DFT results

## zinc-blende AlP (F-43m), Bi on Al's site
r2SCAN results
QTAIM charge of the Bi atom with the defect in the +2 charge state: 0.79 e
QTAIM charge of the Bi atom with the defect in the +1 charge state: 0.80 e
QTAIM charge of the Bi atom with the defect in the 0 charge state: 0.82 e

## zinc blende boron phosphide (F-43m), Bi incorporated on the B sublattice
r2SCAN results
QTAIM charge of the Bi atom with the defect in the +2 charge state: 0.71 e
QTAIM charge of the Bi atom with the defect in the +1 charge state: 0.69 e
QTAIM charge of the Bi atom with the defect in the 0 charge state: 0.72 e